DFT results

Calculations on the surface step Al(CH3)2F* → Al(CH3)F* + CH3* on Al-terminated ZrAl3(110) with the D0₂₃ structure with RPBE//rev-vdW-DF2 (remark: this method puts whole depositions too far uphill) yield a reaction energy with each species adsorbed separately of -0.15 eV. Calculations on the reaction RuHCl(CO)3* → RuCl(CO)3* + H* on Al/Ru-terminated RuAl(110) with rev-vdW-DF2 (remark: this method puts whole depositions too far uphill) yield a reaction energy with each species adsorbed separately of -0.55 eV. Calculations on the etch step (*Ge)2(*GeH)GeH + H(g) → (*Ge)(*GeH)GeH2 + *Ge• (H• breaking the Ge-Ge back bond) on Ge(100) 2×1 with both atoms of every dimer bearing one H (1.28 nm² cell) with r2SCAN+rVV10 (remark: not checked against measurements) yield a ΔE from the separated reactants to the product of -1.03 eV. With optB88-vdW//rev-vdW-DF2, we obtain for SiHOC(CH3)(CHC(CH3)(O))* → SiOC(CH3)(CHC(CH3)(O))* + H* on Co/Si-terminated CoSi2(110) (remark: not checked against measurements) a reaction energy with each species adsorbed separately of 0.46 eV. With r2SCAN+rVV10//rev-vdW-DF2, we obtain for the reaction Ti(N(CH3)2)3(Cp)* + H* → Ti(N(CH3)2)3* + CpH* on Si/Ti-terminated C54-TiSi2(131) (axes a < b < c) (remark: this method puts whole depositions too far uphill; an adsorbate's ring lies on the surface, and has nearly left its metal) a reaction energy with each species adsorbed separately of -2.06 eV. Calculations on the etch step H(g) → H (on the site's neighbour Ge), with the surface's Ge-Ge parted (the first reaction of H• near the Ge-Ge back bond of (*Ge)(*Si)(*SiF)GeF) on Si0.5Ge0.5(100)-2×1 with one F saturating the dangling bond of each dimer atom (near the site: one Ge that starts bonded to Si at 2.37, Ge at 2.43, Ge at 2.45 and Ge at 2.45 Å, 1.22 nm² cell) with RPBE//r2SCAN+rVV10 (remark: not checked against measurements; one random arrangement of the alloy) yield a reaction energy ΔEr (product relative to isolated reactants) of -1.00 eV. With optB88-vdW//rev-vdW-DF2, we obtain for WCl6_ads + AlH3_ads → WCl5_ads + AlH3Cl_ads over W(110) (remark: this method puts whole depositions too far uphill) a reaction energy with each species adsorbed separately of -3.75 eV. Calculations on the elementary step Si2H6_ad → 2 SiH3_ad on Mo(110) with a Br precoverage of 3.6 × 10¹⁴ atoms/cm² (1.12 nm² cell) with r2SCAN+rVV10//rev-vdW-DF2 (remark: not checked against measurements; an adsorbate has partly split; it may split as it lands; an adsorbed state may be short-lived) yield a reaction energy with each species adsorbed separately of -0.38 eV. With r2SCAN+rVV10//rev-vdW-DF2, we obtain for C2H6(ads) → 2 CH3(ads) on Rh(100) (remark: not checked against measurements) a reaction energy with each species adsorbed separately of -0.08 eV. Calculations on the reaction Al(CH3)* → Al* + CH3* on Al/Cu-terminated θ-CuAl2(101) with RPBE//rev-vdW-DF2 (remark: this method puts whole depositions too far uphill) yield a reaction energy with each species adsorbed separately of 0.22 eV. With optB88-vdW//rev-vdW-DF2, we obtain for the reaction Ni(Cp)* → Ni(cyclo[CCHCHCHCH])* + H* on Al-terminated NiAl(100) (remark: this method puts whole depositions too far uphill) a reaction energy with each species adsorbed separately of 0.02 eV. With RPBE//r2SCAN+rVV10, we obtain for the ligand transfer O* + Hacac → O-H* + acac*, which hands acac to a top W atom (originally bonded to 5 O) on clean (001) facet of m-WO3 (1.08 nm² cell) (remark: not checked against measurements; its electronic state is in doubt; other bonds change too) a ΔE from the separated reactants to the product of 4.08 eV. With r2SCAN+rVV10, we obtain for the reaction SiH3* → SiH2* + H* (further dissociation; following SiH3(NiPr2) → SiH3* + NiPr2*; the grafted Si is bonded to one O of the surface) on clean α-Al2O3(0001) surface (1.37 nm² cell) (remark: not checked against measurements) a reaction energy of -0.49 eV and an energy of reaction to the product, lowest-energy site found of -0.94 eV. With optB88-vdW//rev-vdW-DF2, we obtain for the reaction Ti(CH3CH(CH2)O)(CH3CH(CH3)O)3* → Ti(CH3CH(CH3)O)3* + CH3CH(CH2)O* on Si/Ti-terminated Ti5Si3(0001) (remark: this method puts whole depositions too far uphill; the program warned about an electronic state) a reaction energy with each species adsorbed separately of -0.90 eV. Calculations on SiH2N(CH3)2(ads) → N(CH3)2(ads) + SiH2(ads) on NiSi(010) (Ni–Si termination, axis order b < a < c) with optB88-vdW//rev-vdW-DF2 (remark: not checked against measurements) yield a reaction energy with each species adsorbed separately of -0.13 eV. With optB88-vdW//rev-vdW-DF2, we obtain for the elementary step MeCpH* → (MeCp)* + H* on Ir(100) (MeCpH: 1-methylcyclopentadiene) (remark: not checked against measurements) a reaction energy with each species adsorbed separately of -0.66 eV. Calculations on the reaction (O)2AlCl* + H2O → (O)2Al(OH)* + HCl (co-reactant's ligand exchange; following O-H* + AlCl3 → O-AlCl2* + HCl and then O-H* + O-AlCl2* → (O)2AlCl* + HCl; the grafted Al is bonded to two O and one OH of the surface) on a-SiO2 (4.1 OH/nm²) (1.45 nm² cell) with RPBE//r2SCAN+rVV10 (remark: not checked against measurements; one patch of a glass that a learned potential made) yield a ΔE from infinitely separated reactants to infinitely separated products of 0.41 eV, a net energy change from isolated reactants to isolated products at the most favorable site examined of 0.31 eV, a reaction energy from isolated reactants to adsorbed products (before desorption) of 0.48 eV and an energy of desorption of the volatile reaction product of -0.06 eV. With HSE06-D3(BJ)//r2SCAN+rVV10, we obtain for the reaction Sn(NMe2)4 → Sn(NMe2)3* + NMe2* (dissociative adsorption) on clean (10-10) facet of wurtzite-phase ZnO (1.34 nm² cell) (remark: not checked against measurements; charge probably enters the slab's conduction band, so it's sensitive to the k-mesh and method) a ΔE_rxn from the separated reactants to the product of -2.93 eV. With RPBE//rev-vdW-DF2, we obtain for the reaction MoHCp2* → MoH(Cp)* + (Cp)* on Mo/Si-terminated tetragonal MoSi2(110) (remark: this method puts whole depositions too far uphill) a reaction energy with each species adsorbed separately of -0.60 eV. With r2SCAN+rVV10, we obtain for the etch step (*N)2(*NH)Sn(NH2) + HCl(g) → (*N)2(*NH)SnCl + NH3(g) (HCl replacing NH2; Sn in place of the reacting Si atom) on (0001)-oriented β-Si3N4 covered by NH2 and NH species at respective areal densities of 6.0 and 6.0 per nm² (1.50 nm² cell) (remark: not checked against measurements) a relative energy of the separated products (separated reactants = 0) of -1.02 eV, a reaction energy from separated reactants to adsorbed products of -1.12 eV and an E_des of the gaseous product of 0.10 eV. With optB88-vdW//rev-vdW-DF2, we obtain for the surface reaction SiH3Cl* → SiH2Cl* + H* on nickel-terminated δ-Ni2Si(100) (axes b < a < c) precovered with 13.4 silicon atoms/nm² (1.05 nm² cell) (remark: not checked against measurements; the surface itself rearranges) a reaction energy with each species adsorbed separately of -1.20 eV. Calculations on the reaction Si-Si + HBr → Si-Br + H-Si of one molecule with one Si-Si bond in amorphous SiOₓ with x = 1.75 (modelled as Si40O70) (lowest found in a search over such bonds) with r2SCAN on r2SCAN+rVV10 geometries (remark: the same calculation in r2SCAN+rVV10 missed its lab check on reaction energies; the glass is a bond-switching model) yield a ΔE_rxn (vs. free molecule + empty glass, negative = favourable) of -0.60 eV. With RPBE//r2SCAN+rVV10, we obtain for the reaction O-H* + O-HfCl3* → (O)2HfCl2* + HCl (later ligand exchange; following O-H* + HfCl4 → O-HfCl3* + HCl; the grafted Hf is bonded to one O and one OH of the surface) on a-HfO2 with 6.7 OH/nm² (1.19 nm² cell) (remark: not checked against measurements; one patch of a glass that a learned potential made) a reaction energy to the separated products at the best site found of 0.89 eV. Calculations on CHCC_ads → CCC_ads + H_ads on silicon-terminated Mo5Si3(110) with RPBE//rev-vdW-DF2 (remark: not checked against measurements) yield a reaction energy with each species adsorbed separately of -0.06 eV. With optB88-vdW//rev-vdW-DF2, we obtain for the SiHBr3* → SiHBr2* + Br* step on ZrSi2(021) with Si termination and axes c < a < b (remark: not checked against measurements) a reaction energy with each species adsorbed separately of -1.66 eV. Calculations on reaction of adsorbed Ni(tmeda)Cl2 with adsorbed Al(CH3)2Cl to give adsorbed Ni(tmeda)Cl and adsorbed Al(CH3)2Cl2 on Al-terminated Ni2Al3(10-11) (tmeda: tetramethylethylenediamine) with RPBE//rev-vdW-DF2 (remark: this method puts whole depositions too far uphill) yield a reaction energy with each species adsorbed separately of -0.58 eV. With r2SCAN+rVV10//rev-vdW-DF2, we obtain for *HCHO → *CH2 + *O on Ru(0001) predosed with chlorine to 5.9 atoms nm⁻² (1.02 nm² cell) (remark: not checked against measurements) a reaction energy with each species adsorbed separately of -1.04 eV. With PBE0-D3(BJ) on r2SCAN+rVV10 geometries, we obtain for the reaction As-Se + HCl → As-Cl + H-Se of one molecule with one As-Se bond in amorphous As2Se3 (at one 2.42 Å bond picked for a low transition state, with the attacked As bonded to 3 Se, and the leaving Se to 2 As at an angle of 105° to the bond) (remark: the same calculation in r2SCAN+rVV10 missed its lab check on reaction energies; a learned potential made the glass; the attacked bond doesn't fully break) a ΔE_rxn (vs. free molecule + empty glass, negative = favourable) of 0.09 eV. With rev-vdW-DF2, we obtain for the surface reaction SiClOCH3* → CH3O* + SiCl* on the Si termination of HfSi(210) indexed with b < c < a (remark: not checked against measurements) a reaction energy with each species adsorbed separately of -0.01 eV.